Calculated properties

Within r²SCAN, TiZn<sub>15</sub> (P-6m2) is found to have a wavelength (dip in reflectance) of 420 nm and a reflectance (dip in reflectance) of 70 %. Within r²SCAN, Pd<sub>2</sub>ZrAl (P6<sub>3</sub>/mmc) is found to have a wavelength (dip in reflectance) of 700 nm and a reflectance (dip in reflectance) of 31 %. Y<sub>4</sub>MgAgZn<sub>2</sub> (R-3m) was studied in r²SCAN, where its wavelength (dip in reflectance) equals 400 nm and its reflectance (dip in reflectance) equals 45 %. CrSnO<sub>4</sub> (I-4m2) was studied in r2SCAN+U, where its wavelength (dip in reflectance) equals 620 nm and its reflectance (dip in reflectance) equals 9 %. Within r²SCAN, MgCoGe (P4/nmm) is found to have a wavelength (dip in reflectance) of 420 nm and a reflectance (dip in reflectance) of 36 %. BaSrZn4 (Imm2) was studied in r²SCAN, where its wavelength (dip in reflectance) equals 720 nm and its reflectance (dip in reflectance) equals 52 %. Within r²SCAN, Ca<sub>2</sub>YMg<sub>6</sub> (P6/mmm) is found to have a wavelength (dip in reflectance) of 570 nm and a reflectance (dip in reflectance) of 61 %. LiPrSn (P63mc) was studied in r²SCAN, where its wavelength (dip in reflectance) equals 410 nm and its reflectance (dip in reflectance) equals 36 %. B2 ScPt (Pm-3m) was studied in r²SCAN, where its wavelength (dip in reflectance) equals 450 nm and its reflectance (dip in reflectance) equals 12 %. Ca<sub>5</sub>Au<sub>4</sub>Zn (P4/mmm) was studied in r²SCAN, where its wavelength (dip in reflectance) equals 520 nm and its reflectance (dip in reflectance) equals 33 %. Within r²SCAN, Zr<sub>2</sub>GeSiSe<sub>2</sub> (P-4m2) is found to have a wavelength (dip in reflectance) of 670 nm and a reflectance (dip in reflectance) of 41 %. Ag4Ga5Al (P2/m) was studied in r²SCAN, where its wavelength (dip in reflectance) equals 400 nm and its reflectance (dip in reflectance) equals 75 %.